We ran RPBE//rev-vdW-DF2 on CH3CH2O adsorbed on Ru(0001) precovered with 2.5 acac per nm² (1.59 nm² cell, acac: acetylacetonate) (remark: the same calculation in rev-vdW-DF2 missed its lab check on clean surfaces; an adsorbed state may be short-lived; the clean surface's cell may differ in width) and found that its change in adsorption energy from the clean surface (positive if weaker) is 0.46 eV. When Al(CH3)3 adsorbed on the Mo(321) surface precovered with 7.2 × 10^14 CH3/cm² (simulation cell of 1.11 nm² in the surface plane) is calculated with RPBE//rev-vdW-DF2 (remark: the same calculation in rev-vdW-DF2 missed its lab check on clean surfaces; it may split as it lands; an adsorbed state may be short-lived; the search may have missed a lower arrangement of the layer; it binds differently on the clean surface), the change in adsorption energy from the clean surface (positive if weaker) is 1.47 eV.